First-principles data

Q: What does r²SCAN+rVV10 give for BaAsS2 (C2, No. 5)?
A: The normalized first moment of the occupied S 3p projected density of states about the VBM is -2.27 eV.

Q: What does r²SCAN give for SrZn4 (Cmcm)?
A: The electric field gradient Vzz at Sr is 0.95 ×10²¹ V/m², the asymmetry parameter η of the Sr EFG tensor is 0.90, the magnitude of e²qQ/h at the Sr site is 7.04 MHz and the maximum strontium nuclear quadrupole resonance (NQR) frequency is 1.09 MHz.